First-principles data

Calculations on the (10-10) CrKS2 surface (space group P-3m1, #164) (6.2 Å thick layer) with HSE12 yield a CBM depth below vacuum of 3.48 eV.
Calculations on the (11-20) surface of Th2N2S (space group P-3m1) (4.0 Å film) with r2SCAN yield a CBM depth below vacuum of 2.15 eV.
With HSE06, we obtain for a neutral Ca vacancy in a sheet of CaMnCl6 (32-atom cell) a CBM depth below vacuum of 7.84 eV.
Calculations on the (100) ordered AgTe0.5S0.5 surface (space group Cmc21, #36) (11.1 Å thick layer) with LDA yield a CBM depth below vacuum of 4.65 eV.
With HSE06, we obtain for the (010) WMg3O6 surface (space group P21/c, #14) (10.6 Å thick layer) a CBM depth below vacuum of 2.43 eV.
Calculations on a neutral V_Hf center (next to 4 Se and 2 Te) in a sheet of HfSeTe (supercell size: 27 atoms) with HSE12s (remark: doubtful) yield a CBM depth below vacuum of 4.60 eV.
Calculations on a sheet of Sn3Se3S with r2SCAN yield a CBM depth below vacuum of 4.68 eV.
With PBEsol, we obtain for a nanosheet of AsP (remark: doubtful) a CBM depth below vacuum of 4.27 eV.